Computed values

Si(100)-(2×1), with one Cl on each dimer atom, etch step (*Si)2(*SiCl)Si• + HBr(g) → (*Si)2(*SiCl)SiBr + H(g) (the dangling bond taking Br from HBr), 1.18 nm² cell by r2SCAN+rVV10 => Si-Br distance at the transition state (a bond that the reaction forms) 2.32 Å, Br-H distance at the transition state (a bond that the reaction breaks) 1.92 Å, lower bound on the transition state's imaginary frequency 349 cm-1
Si0.5Ge0.5(100) with each Si–Ge dimer capped by OH at Si and H at Ge, alternating sides along the row, etch step (*Ge)(*GeH)(*Si)Si(OH) + HBr(g) → (*Ge)(*GeH)(*Si)SiBr + H2O(g) (HBr replacing OH), at the Si that starts bonded to O at 1.66, Si at 2.36, Ge at 2.40 and Ge at 2.47 Å, whose 1.66 Å bond breaks, 1.22 nm² cell by r2SCAN+rVV10 (remark: one random arrangement of the alloy) => Si-Br distance at the transition state (a bond that the reaction forms) 2.76 Å, O-H distance at the transition state (a bond that the reaction forms) 0.99 Å, Br-H distance at the transition state (a bond that the reaction breaks) 2.19 Å, Si-O distance at the transition state (a bond that the reaction breaks) 1.95 Å